{"formula": "Sr2Pt7ZnP3", "sg": "#119", "xc": "r2SCAN", "mean Bader basin volume (Sr) [Å³]": 15.8, "mean Bader basin volume (Pt) [Å³]": 19.8, "mean Bader basin volume (Zn) [Å³]": 10.6, "mean Bader basin volume (P) [Å³]": 15.0}
{"formula": "Ba20RhRu11O48", "sg": "#6", "xc": "r2SCAN", "calculated band gap [eV]": 0.00}
{"formula": "KAgB2Br8", "sg": "R-3", "xc": "r2SCAN", "r2SCAN gap without the coupling [eV]": 3.90}
{"formula": "Y5Ga2B8", "sg": "#127", "xc": "r2SCAN", "mean Bader basin volume (Y) [Å³]": 15.2, "mean Bader basin volume (Ga) [Å³]": 28.3, "mean Bader basin volume (B) [Å³]": 10.5}
{"formula": "RaNpO3", "sg": "#74", "xc": "r2SCAN+U", "formation energy [eV per atom]": -3.38}
{"formula": "La2AgScTe5", "sg": "#36", "xc": "r2SCAN+rVV10", "energy above hull [meV/atom]": 29, "cohesive energy [eV/atom]": 4.60, "density [g/cm³]": 6.57, "formation energy with spin-orbit coupling [eV/atom]": -1.440}
{"formula": "Cs2Pb2Te2Se", "sg": "#12", "xc": "r2SCAN+rVV10", "electron density of states mass [m_e]": 1.4, "effective density of conduction states at 300 K [per cm³]": 4e+19, "distance to the next conduction band [eV]": 0.70, "hole mass [m_e]": 0.68, "hole density of states mass [m_e]": 1.4, "effective density of valence states at 300 K [per cm³]": 4.2e+19}
{"formula": "BaUO2(PO4)F", "sg": "#14", "xc": "r2SCAN", "elastic constant (C11) [GPa]": 139, "elastic constant (C12) [GPa]": 58.1, "elastic constant (C13) [GPa]": 29.1, "elastic constant (C22) [GPa]": 105, "elastic constant (C23) [GPa]": 34.3, "elastic constant (C33) [GPa]": 74.3}